Computed values

crystal & system & functional & remark & result \\
\hline
the aqueous cleavage of the Mo-O bond of MoO2(OH)-OMoO2OH (a cluster model of MoO3) by acid hydrolysis with H3O⁺ & 1 further explicit water, etchant at 1 mol/L, hydrolysis & PBE0-D3(BJ)/SMD//B3LYP-D4 & this method missed its lab check; in ωB97M-V/SMD it lies below a neighboring minimum, so is no barrier from that side; includes the metal's uptake of water; the metal may hold too few waters; with so few waters the separated reactants lie too high, so the etchant seems too reactive; forms with a further bridge, which can be much lower, were left out & free energy of the activated complex relative to the isolated reactants, Mo-O rupture and H transfer, 25 °C 56.1 kJ mol⁻¹ \\
aqueous-phase oxidative attack of H$_{2}$O$_{2}$ on the Ge–Ge bond of a GeH$_{2}$(GeH$_{3}$)-GeH$_{3}$ cluster representing germanium & 3 further explicit waters, etchant at 1 mol/L, one-step oxidation & DLPNO-CCSD(T)/CBS//B3LYP-D4 plus ωB97M-V/SMD solvation & this method missed its lab check & Gibbs energy of the transition state relative to the separated reactants (2 Ge-O bonds form, Ge-Ge breaks and O-O breaks, 25 °C) 188.0 kJ mol⁻¹ \\
the aqueous cleavage of the Si-Cl bond of Si(SiH3)3-Cl (a cluster model of silicon after a halogen's etch) by acid hydrolysis with H3O⁺ & 1 further explicit water, etchant at 1 mol/L, direct path with no adduct & ωB97M-V/C-PCM//B3LYP-D4 & this method missed its lab check; no saddle was found, so a constrained structure stands in for it; with so few waters the separated reactants lie too high, so the etchant seems too reactive & Gibbs free energy of the transition state (Si–O formation, Si–Cl cleavage) relative to the separated reactants at 25 °C 120.3 kJ mol⁻¹ \\
aqueous-phase scission of the aluminum–nitrogen bond in Al(NH$_{2}$)$_{2}$(NH$_{3}$)-NHAl(NH$_{2}$)$_{2}$(NH$_{3}$) (a molecular model for AlN) by the OH⁻ ion & 3 further explicit waters, etchant at 1 mol/L, hydrolysis & r2SCAN-D4/SMD//B3LYP-D4 & this method missed its lab check; includes the metal's uptake of water; the metal may hold too few waters; forms with a further bridge, which can be much lower, were left out & transition-state Gibbs energy with respect to the separated reactants (Al–N scission, 25 °C) -94.7 kJ mol⁻¹; relative Gibbs energy of the post-reaction complex (25 °C, separated reactants as zero) -131.8 kJ mol⁻¹ \\
aqueous-phase scission of the tantalum–oxygen bond in TaO(OH)$_{2}$-OTaO(OH)$_{2}$ (a molecular model for Ta$_{2}$O$_{5}$) by the OH⁻ ion & 2 further explicit waters, etchant at 1 mol/L, hydrolysis & ωB97M-V/SMD//B3LYP-D4 & this method missed its lab check; in ωB97M-V/SMD it lies below a neighboring minimum, so is no barrier from that side; includes the metal's uptake of water; the metal may hold too few waters; forms with a further bridge, which can be much lower, were left out & free energy of the activated complex relative to the isolated reactants, Ta-O rupture and H transfer, 25 °C -76.8 kJ mol⁻¹ \\
oxidative attack of Br2 on the Al–Sb bond of the AlCl2(H2O)–SbH2 cluster model of AlSb in water & extra explicit H2O: 3, etchant: 1 mol/L, mechanism: one-step oxidation & ωB97M-V/C-PCM//B3LYP-D4 & this method missed its lab check; no saddle was found, so a constrained structure stands in for it; includes the metal's uptake of water; the metal may hold too few waters & Gibbs energy of the transition state relative to the separated reactants (Sb-Br forms, Al-Sb breaks and Br-Br breaks, 25 °C) -5.0 kJ/mol \\
the aqueous oxidation of the Ge-H bond of GeH3-H by H2SO5 & 3 further explicit waters, etchant at 1 mol/L, its parts already together, one-step oxidation & ωB97M-V/C-PCM//B3LYP-D4 & this method missed its lab check; probably too high, as this functional overestimates saddles with a long O-O bond & relative Gibbs energy of the TS referenced to separated reactants (Ge-O forms, H-O forms, Ge-H breaks, O-O breaks, H transfers, 25 °C) 154.8 kJ mol⁻¹ \\